Calculated properties

intermetallic Ca₂RuGa₃ (R3̄m, #166) | r2SCAN meta-GGA | DOS near EF (about ±0.2 eV): 0.579 states/eV per atom | free-carrier plasma energy averaged over all directions: 4.080 eV | in-plane Drude plasma frequency: 4.241 eV | free-carrier plasma energy in the c direction: 3.738 eV | orientation-averaged ρλ product: 15.14 10⁻¹⁶ Ω m² | ρλ perpendicular to the c-axis: 14.15 10⁻¹⁶ Ω m²
BaSeBr (Immm, #71) | SevenNet-0 (machine-learned potential) | Hill-averaged shear modulus GH: 6.88 GPa | Young's modulus E in the Hill approximation: 18.73 GPa | Poisson's ratio (Hill): 0.361 | speed of sound (longitudinal, polycrystalline): 2.691 km/s | speed of sound (shear waves, polycrystal): 1.255 km/s | θD^el: 125.7 K
Sr2STe (P4/mmm), on the lattice of Ba2STe | SG4 (remark: without LO-TO splitting) | maximum zone-center phonon frequency (no LO-TO splitting): 130 cm-1
InGa₇Se₆S₂ (P3m1, #156), ε_[112̄0] = -2%, uniaxial | r²SCAN+D3(BJ) | V/N: 24 Å3/atom
CsIn₄Br₅ (cesium indium bromide) (I4/m, #87) | HSE06 hybrid DFT | theoretical minimum direct energy gap: 2.691 eV
LiBeSb (lithium beryllium antimonide) (P4/nmm, #129) | PBEsol+SOC | DOS near EF (about ±0.2 eV): 0.273 states/eV per atom
Ta2CO (P3m1) | HSE06 hybrid DFT | V/N: 14 Å3/atom
AsCl₂Br (P1, #1) | r²SCAN+D3(BJ) | theoretical E_gap: 3.0 eV
GdPdZn2Al (Imm2) | DFT (PBEsol) (remark: without LO-TO splitting) | maximum zone-center phonon frequency (no LO-TO splitting): 275 cm-1
ZnCd3SSe2Te (Cm), +2% uniaxial strain along [010] | Stillinger-Weber (force field) | E(ε) − E(0): 2.380 meV atom⁻¹ | uniaxial stress (tension positive): 1.408 GPa
gold (Au) | rSCAN | DOS near EF (about ±0.2 eV): 0.270 states/eV per atom | Fermi velocity averaged over the Fermi surface: 14.27 10⁵ m/s
CaAgZnSi2 (I-4m2), +1.5% biaxial strain in the (001) plane | r2SCAN meta-GGA | lowest zone-centre optic mode frequency (negative when imaginary): 79.55 cm-1
Sn₅SSe₃Te (R3m, #160), ε_[0001] = +1.5%, uniaxial | DFT (PBEsol) (remark: without LO-TO splitting) | maximum zone-center phonon frequency (no LO-TO splitting): 197 cm-1
LiYS₂ (lithium yttrium sulfide) (P3̄m1, #164) | SOGGA | me*: 0.53 m_e
molybdenum mononitride (MoN) (P6₃/mmc, #194), ε_[0001] = +0.5%, uniaxial | DFT (PBEsol) (remark: without LO-TO splitting) | maximum zone-center phonon frequency (no LO-TO splitting): 605 cm-1
GaBNSb (P3m1) | DFT (PBEsol) | V/N: 15 Å3/atom
Mg₂CdZn₃O₆ (magnesium cadmium zinc oxide) (P3m1, #156), +1.6% (101̄0) biaxial strain | r2SCAN meta-GGA | static dielectric constant ε0: 21
YScIn₂N₄ (yttrium scandium indium nitride) (P4/mmm, #123), under biaxial strain of +3.6% in the (001) plane, other dimensions fixed | HSE06 hybrid DFT | theoretical E_gap: 0.3 eV
MgCd₄S₂Se₃ (R3m, #160), ε_[0001] = -1.5%, uniaxial | r²SCAN+rVV10 | V/N: 26 Å3/atom
Na₂Be₂AsP (C2/m, #12) | DFT-LDA | V/N: 17 Å3/atom
InGa2AlO6 (P1) | MACE-MPA-0 (machine-learned potential) | V/N: 11 Å3/atom
GaAlN2 (Cm), +2.25% uniaxial strain along [100], other dimensions held | r2SCAN meta-GGA | E(ε) − E(0): 6.218 meV atom⁻¹ | uniaxial stress (tension positive): 8.027 GPa
HfGeSe₄ (I4₁/a, #88), +2.4% uniaxial deformation along [100], cell otherwise fixed | SCAN+rVV10 | DOS near EF (about ±0.4 eV): 0.271 states/eV per atom
CsKCdS₂ (cesium potassium cadmium sulfide) (P3m1, #156) | DFT (PBEsol) | me*: 0.21 m_e
SnGe3SeTe3 (Pm) | rVV10 | V/N: 30 Å3/atom
Be2Ge2PBi2As (P1) | DFT (PBEsol) | V/N: 23 Å3/atom
B₂Al₂PAs₃ (Cm, #8) | DFT-LDA | V/N: 17 Å3/atom
intermetallic Sc₂Pd₃Pt (R3̄m, #166) | LAK | DOS near EF (about ±0.2 eV): 0.675 states/eV per atom
LaPd2Ga (R-3m) | optB88-vdW | V/N: 21 Å3/atom
Ba₂AgP (barium silver phosphide) (R3m, #160) | DFT-LDA | V/N: 35 Å3/atom
Pb₂Hg₂Zn₃Te₇ (lead mercury zinc telluride) (R3m, #160), in the unit cell of Cd₂Hg₂Zn₃Te₇ | HSE06 hybrid DFT | avg. NN distance rNN: 2.707 Å | Pb-site bond length averaged over the 4 nearest neighbours: 3.029 Å
intermetallic TiIrRhPt (Pmmm, #47) | HSE06 hybrid DFT | compression modulus: 294 GPa